DFT results

Zr2SSe3 (Cm, no. 8), 2D form, 2 layers / revTPSS (remark: doubtful) / VBM depth below vacuum: 5.80 eV
MgGePb2N4 (I-4), neutral Ge vacancy, 32-atom cell, from the pure elements / DFT (PBE) (remark: doubtful: it includes the strain energy of another functional's geometry) / defect formation energy: 4.54 eV
TaW3GeSi7 (Cm), neutral W vacancy (site 2 of 3), 36-atom cell / DFT (PBE) / average outward displacement of the defect's nearest neighbors: -0.070 Å / max. displacement of host atoms: 0.105 Å
Hf6ZrTiO16 (Amm2, no. 38) / DFT (PBEsol) / mean Zr–neighbor distance (4 nearest neighbors): 2.004 Å